According to r2SCAN+rVV10, LiYTe2 in P-421m has a calculated density of 4.88 g cm⁻³ and a cohesion energy of 4.23 eV per atom. At the DFT-r2SCAN level, orthorhombic GdOF (gadolinium oxyfluoride) in Cmcm, No. 63 shows a calculated density of 6.54 g cm⁻³, an energy relative to competing phases of 137 meV per atom and a cohesion energy of 6.55 eV per atom. Experimentally, GdOF (phase not stated) has a density of 7.67 g/cm³. At the DFT-r2SCAN level, alpha-quartz silica in P3221, No. 154 shows a calculated density of 2.63 g cm⁻³ and a cohesion energy of 6.47 eV per atom. Measurements on it find a density of 2.65 g/cm³ (α-quartz (low quartz)) and a cohesive energy of 446 kcal/mol, or 6.45 eV per atom (quartz, 298 K). At the r2SCAN+rVV10 level, monoclinic RbAgZrTe3 in P21/m, No. 11 shows a calculated density of 5.75 g cm⁻³, an energy relative to competing phases of -45 meV per atom and a cohesion energy of 3.87 eV per atom.